PbMn2Cl6 [#162] | PET-OMat-S (machine-learned potential) | C44: 15.53 GPa | isotropic Poisson ratio (VRH): 0.337 | v_L (polycrystal): 3.702 km/s | polycrystalline transverse sound velocity: 1.838 km/s | θ_D from elastic constants: 206.6 K
Mg4S2SeTe [#156] | MACE-MPA-0 (machine-learned potential) | C44: 14.83 GPa | isotropic Poisson ratio (VRH): 0.344 | v_L (polycrystal): 4.799 km/s | polycrystalline transverse sound velocity: 2.342 km/s | θ_D from elastic constants: 261.3 K
Rb2GeBr2I2 [#139] | PET-OMAD-S (machine-learned potential) | C44: 2.42 GPa | isotropic Poisson ratio (VRH): 0.322 | v_L (polycrystal): 2.444 km/s | polycrystalline transverse sound velocity: 1.253 km/s | θ_D from elastic constants: 124.0 K
MgAl2P2 [P63/mmc] | r2SCAN meta-GGA | C44: 38.41 GPa | isotropic Poisson ratio (VRH): 0.236 | v_L (polycrystal): 7.772 km/s | polycrystalline transverse sound velocity: 4.566 km/s | θ_D from elastic constants: 560.7 K
Y2FeAl4Ge2 [#139] | SevenNet-0 (machine-learned potential) | C44: 24.13 GPa | isotropic Poisson ratio (VRH): 0.344 | v_L (polycrystal): 5.163 km/s | polycrystalline transverse sound velocity: 2.517 km/s | θ_D from elastic constants: 316.5 K
Ba2LuO3F [#129] | SevenNet-l3i5 (machine-learned potential) | C44: 30.87 GPa | isotropic Poisson ratio (VRH): 0.289 | v_L (polycrystal): 4.382 km/s | polycrystalline transverse sound velocity: 2.386 km/s | θ_D from elastic constants: 299.5 K
Hg4Be3Se2Te5 [#160] | PET-OMAD-S (machine-learned potential) | C44: 18.28 GPa | isotropic Poisson ratio (VRH): 0.339 | v_L (polycrystal): 3.164 km/s | polycrystalline transverse sound velocity: 1.563 km/s | θ_D from elastic constants: 173.4 K
Sr5Cu [#123] | SevenNet-0 (machine-learned potential) | C44: 3.11 GPa | isotropic Poisson ratio (VRH): 0.347 | v_L (polycrystal): 2.565 km/s | polycrystalline transverse sound velocity: 1.241 km/s | θ_D from elastic constants: 117.7 K
Ti5Mn3 [P4/mmm] | PET-OMat-S (machine-learned potential) | C44: 18.20 GPa | isotropic Poisson ratio (VRH): 0.381 | v_L (polycrystal): 5.582 km/s | polycrystalline transverse sound velocity: 2.450 km/s | θ_D from elastic constants: 339.4 K
Ti2FeCu9 [#123], lattice parameters set to Ti2FeNi9 values | EAM (force field) | C44: 98.00 GPa | isotropic Poisson ratio (VRH): 0.330 | v_L (polycrystal): 5.138 km/s | polycrystalline transverse sound velocity: 2.588 km/s | θ_D from elastic constants: 379.4 K
ZrTiFe2Ir2Si2 [#115] | PET-OMat-S (machine-learned potential) | C44: 69.38 GPa | isotropic Poisson ratio (VRH): 0.361 | v_L (polycrystal): 5.526 km/s | polycrystalline transverse sound velocity: 2.580 km/s | θ_D from elastic constants: 361.0 K
MgMn2SiO6 [#146] | MACE-MPA-0 (machine-learned potential) (remark: not the ground state) | C44: 61.34 GPa | isotropic Poisson ratio (VRH): 0.298 | v_L (polycrystal): 7.805 km/s | polycrystalline transverse sound velocity: 4.189 km/s | θ_D from elastic constants: 646.4 K
BeCdGeO4 [#82] | SevenNet-0+D3(BJ) (machine-learned potential) | C44: 47.85 GPa | isotropic Poisson ratio (VRH): 0.303 | v_L (polycrystal): 5.411 km/s | polycrystalline transverse sound velocity: 2.875 km/s | θ_D from elastic constants: 415.8 K
Mg7MnO8 [#123] | SevenNet-l3i5 (machine-learned potential) | C44: 98.80 GPa | isotropic Poisson ratio (VRH): 0.210 | v_L (polycrystal): 7.830 km/s | polycrystalline transverse sound velocity: 4.742 km/s | θ_D from elastic constants: 726.6 K
BeCu2SnTe4 [#82] | PET-MAD-S 1.6 (machine-learned potential) | C44: 31.63 GPa | isotropic Poisson ratio (VRH): 0.302 | v_L (polycrystal): 3.692 km/s | polycrystalline transverse sound velocity: 1.968 km/s | θ_D from elastic constants: 217.8 K
Ta3Co7MoAl [P3m1] | EAM (force field) | C44: 31.68 GPa | isotropic Poisson ratio (VRH): 0.369 | v_L (polycrystal): 4.549 km/s | polycrystalline transverse sound velocity: 2.074 km/s | θ_D from elastic constants: 291.1 K
HfFeSb [P63mc] | SevenNet-0 (machine-learned potential) | C44: 39.82 GPa | isotropic Poisson ratio (VRH): 0.379 | v_L (polycrystal): 4.021 km/s | polycrystalline transverse sound velocity: 1.774 km/s | θ_D from elastic constants: 226.8 K
YZn2Ga2 [P4/nmm] | SevenNet-0 (machine-learned potential) | C44: 12.37 GPa | isotropic Poisson ratio (VRH): 0.426 | v_L (polycrystal): 3.728 km/s | polycrystalline transverse sound velocity: 1.342 km/s | θ_D from elastic constants: 171.4 K
Al3Mo2Cu [P4/mmm] | PET-OMat-S (machine-learned potential) | C44: 51.10 GPa | isotropic Poisson ratio (VRH): 0.331 | v_L (polycrystal): 5.700 km/s | polycrystalline transverse sound velocity: 2.865 km/s | θ_D from elastic constants: 387.5 K
CrIr2Ni9 [P4/mmm], on the lattice of CrFe2Ni9 | SevenNet-l3i5 (machine-learned potential) | C44: 138.2 GPa | isotropic Poisson ratio (VRH): 0.340 | v_L (polycrystal): 5.826 km/s | polycrystalline transverse sound velocity: 2.867 km/s | θ_D from elastic constants: 429.8 K
Y5Cu4Al [#123], lattice parameters set to Sc5Cu4Al values | PET-OMat-S (machine-learned potential) | C44: 70.04 GPa | isotropic Poisson ratio (VRH): 0.354 | v_L (polycrystal): 5.490 km/s | polycrystalline transverse sound velocity: 2.608 km/s | θ_D from elastic constants: 335.6 K
Mg3Lu4Al [P4/mmm] | SevenNet-0 (machine-learned potential) | C44: 20.62 GPa | isotropic Poisson ratio (VRH): 0.363 | v_L (polycrystal): 3.177 km/s | polycrystalline transverse sound velocity: 1.471 km/s | θ_D from elastic constants: 169.0 K
FeNi2 [#164] | MACE-MPA-0 (machine-learned potential) | C44: 76.31 GPa | isotropic Poisson ratio (VRH): 0.299 | v_L (polycrystal): 5.891 km/s | polycrystalline transverse sound velocity: 3.153 km/s | θ_D from elastic constants: 467.4 K
Hf6RhGa2 [#189] | SevenNet-0 (machine-learned potential) | C44: 18.26 GPa | isotropic Poisson ratio (VRH): 0.452 | v_L (polycrystal): 3.221 km/s | polycrystalline transverse sound velocity: 0.956 km/s | θ_D from elastic constants: 119.7 K
Hg4STe3 [#156] | Stillinger-Weber (force field) | C44: 14.26 GPa | isotropic Poisson ratio (VRH): 0.349 | v_L (polycrystal): 2.915 km/s | polycrystalline transverse sound velocity: 1.403 km/s | θ_D from elastic constants: 149.0 K
Y3Pd2Cd [#123] | SevenNet-0 (machine-learned potential) | C44: 20.32 GPa | isotropic Poisson ratio (VRH): 0.390 | v_L (polycrystal): 3.690 km/s | polycrystalline transverse sound velocity: 1.566 km/s | θ_D from elastic constants: 184.3 K
Mn3Se4 [#176] | PET-OMat-S (machine-learned potential) | C44: 11.70 GPa | isotropic Poisson ratio (VRH): 0.219 | v_L (polycrystal): 2.647 km/s | polycrystalline transverse sound velocity: 1.587 km/s | θ_D from elastic constants: 185.5 K
TaCo [#123], lattice parameters set to TaPd values | HSE06 hybrid DFT | C44: 65.25 GPa | maximum local spin moment: 1.917 Bohr magnetons
In2CF2 [P-3m1] | DFT (PBEsol) | C44: 61.21 GPa | isotropic Poisson ratio (VRH): 0.322 | v_L (polycrystal): 4.951 km/s | polycrystalline transverse sound velocity: 2.538 km/s | θ_D from elastic constants: 359.0 K
TiW2TaCo8 [#156] | MACE-MPA-0 (machine-learned potential) | C44: 65.50 GPa | isotropic Poisson ratio (VRH): 0.332 | v_L (polycrystal): 5.151 km/s | polycrystalline transverse sound velocity: 2.586 km/s | θ_D from elastic constants: 373.3 K
Cu2TeI6 [#148] | PET-MAD-S 1.6+D3(BJ) (machine-learned potential) | C44: 5.92 GPa | isotropic Poisson ratio (VRH): 0.282
HfPd6Sn [P4/mmm] | PET-OMat-S (machine-learned potential) | C44: 81.24 GPa | isotropic Poisson ratio (VRH): 0.305 | v_L (polycrystal): 4.594 km/s | polycrystalline transverse sound velocity: 2.434 km/s | θ_D from elastic constants: 319.6 K